Within DD-PBE0, a H₂_i molecule in a-In-Ga-Zn-O at an In:Ga:Zn atomic ratio of 2:1:1 (mean over near-void sites) (remark: a learned potential made the glass; not checked against measurements) is found to have a lowest single-hop barrier (charge 0, from H2 to one H on metal and a hydroxyl) of 0.55 eV and a lowest single-hop barrier (charge 0, H2 moves to another place) of 0.97 eV. Within PW6B95-D3(BJ)//ωB97X-D3(BJ), the gas-phase reaction Hf(CH3O)(MeCp)2(CH3) + HOSiH2OSiH2OH → Hf(OSiH2OSiH2OH)(MeCp)2(CH3) + CH3OH (second reactant: a molecular model of a pair of neighbouring silanols; surface modeled: silica) (remark: not checked against measurements; a proton relay through the neighboring OH wasn't searched, and can be far lower) is found to have an activation enthalpy at 298 K (from separated reactants, singlet path) of -28.3 kJ/mol. Within a mean-field microkinetic model on optB88-vdW//rev-vdW-DF2 (worse than guessing on published processes), thermal ALD of CoSi2 on Si-terminated CoSi2(111) from Co(iPr-amd)2, then SiCl4, then H2 (doses: 10 Pa for 2 s then 100 Pa for 10 s then 100 Pa for 10 s, with 5 s purges, iPr-amd: N,N'-diisopropylacetamidinate) (remark: this model missed its lab check; growth from the precursor alone may be false; the precursor already loosens a ligand as it lands; the model has no sink for the precursor's carbon, so any that stays limits growth; saturation is unsure, as dense layers rebuild the surface; self-limited growth, off the film's composition, with solid C favoured) is found to have a net Co growth per cycle (300 °C) of 4.5 atoms/nm² and a net Si growth per cycle (300 °C) of 0.0062 atoms/nm². monoclinic Hf₀.₅Zr₀.₅O₂, space group P21/c, doped with scandium (6.25% of cation sites) and containing 1.56% compensating oxygen vacancies (in-plane lattice fixed to the polar phase's (111) plane at +3% biaxial strain, most stable orientation of this phase, one Hf₁₅Zr₁₅Sc₂O₆₃ special quasirandom structure) was studied in DFT-PBEsol (remark: not checked against measurements), where its energy relative to the polar Pca21 film equals -51.1 meV per formula unit. A vacant O site in β-Ga₂O₃ (C2/m) (charge 0, on the O site with 3 Ga at 1.84 to 1.94 Å, atom: Ga with 5 O at 1.90 to 2.03 Å, 2.1 Å from the defect) was studied in HSE06 ΔSCF on r²SCAN geometries (remark: such values missed their lab check, which had only other elements), where its core-level Ga 2p binding-energy shift (relative to the same site in the perfect crystal) equals 0.33 eV and its core-level Ga 2p binding-energy shift (relative to the mean over Ga's sites in the perfect crystal) equals 0.29 eV. the reaction Ru(cymene)(chd)(g) + 43/2 O2(g) → Ru(s) + 16 CO2(g) + 11 H2O(g) (chd: 1,3-cyclohexadiene, cymene: p-cymene) was studied in RPBE//rev-vdW-DF2 (remark: this method missed its lab check, putting depositions too far uphill), where its electronic reaction energy equals -87.55 eV, its reaction free energy with each gas at 1 bar (200 °C) equals -89.88 eV, its reaction free energy with each gas at 1 bar (300 °C) equals -90.47 eV and its reaction free energy with each gas at 1 bar (400 °C) equals -91.06 eV. Nb-site Cu in amorphous NbN (mean value over the sites sampled) was studied in DFT-r2SCAN (remark: a learned potential made the glass), where its Bader charge of Cu equals 0.30 e, its Bader volume of Cu equals 12.4 Å³, its magnetic moment of Cu equals 0.0 μB and its distance from Cu to its nearest atom equals 2.01 Å. Within DD-r²SCAN, Y on the Si site in alpha-quartz SiO₂ (P3₂21) (net spin moment: 1 μB for charge 0, 0 μB for charge -1) (remark: it has rearranged away from the named sites; one vibration describes it poorly; such barriers missed their lab check, and real ones can be far lower) is found to have a Marcus capture barrier (electron capture at charge 0) of 2.39 eV and a Marcus capture barrier (hole capture at charge -1) of 0.12 eV.